Q: What does r²SCAN+U give for Fe₂NaK₃O₈ [P3̄m1]?
A: The largest atomic moment is 1.41 μB, the magnetisation is 0.00 T and the lead of parallel spins over the best other order is -2 meV per magnetic atom.

Task: estimate the r²SCAN+rVV10 result for vacancy-ordered double perovskite RuCs₂Br₆.
Answer: largest atomic moment 1.43 μB and magnetisation 0.00 T

Task: estimate the r2SCAN result for Hf₂Np₂Ba₃O₁₃ [I4/mmm].
Answer: largest atomic moment 0.89 μB, magnetisation 0.00 T and lead of parallel spins over the best other order -5 meV per magnetic atom

Task: estimate the r2SCAN result for CmTaO₄ [P2/c].
Answer: largest atomic moment 6.43 μB, magnetisation 0.00 T and lead of parallel spins over the best other order -10 meV per magnetic atom